DFT results

Calculations on Ta<sub>3</sub>Ni<sub>4</sub> in I4/mmm, No. 139 ((110) in-plane biaxial strain of -1.6%) with r²SCAN yield a lattice strain perpendicular to the (110) planes of 1.190 %. With r²SCAN, we obtain for Rh<sub>8</sub>Ge in I4/mmm, No. 139 ((110) in-plane biaxial strain of -3%) a lattice strain perpendicular to the (110) planes of 4.030 %.